{"compound": "α-cristobalite SiO2(101) with 4.9 Cl per nm²", "system": "surface O atom (bonded to 2 Si; 1.9 Å below the surface's top heavy atom; one of 4 alike)", "method": "PBEsol ΔSCF on r2SCAN+rVV10 geometries", "remark": "its lab check passed, but had no case like this", "O 1s core ionization energy (vacuum-level reference, calibrated using one measured peak) [eV]": 538.46, "O 1s chemical shift referenced to the substrate's own O 1s line [eV]": 0.06}